First-principles data

DD-PBE0 on HSE06 geometries predicts that a F-on-As substitution in zinc-blende gallium(III) arsenide (charge +1, spin 1/2, about Cs symmetry, nucleus: As with 4 Ga at 2.45 Å, 6.19 Å from the atom with the most spin, mean of 2 alike) (remark: this charge is never the stable one; rough, as it's sensitive to the k-mesh) has an arsenic-75 quadrupolar coupling constant CQ of -4.43 MHz.